Simulation summary

PBEsol gives Ce-doped polar orthorhombic HfO2 (Pca2₁) with Ce on 6.25% of cation sites ((001) film, -2% biaxial strain, one Hf30Ce2O64 SQS) (remark: not checked against measurements) a calculated electronic band gap (counting any defect levels) of 2.18 eV.
RPBE//rev-vdW-DF2 gives Si3H8* → SiH3SiH2SiH2* + H* on Si-terminated C54-TiSi2(111) (8.8 preadsorbed Si/nm²) (cell cross-section 1.36 nm^2) (remark: the reactant is unbound in this method, so this means little) an E_a from the adsorbed reactant of 0.94 eV.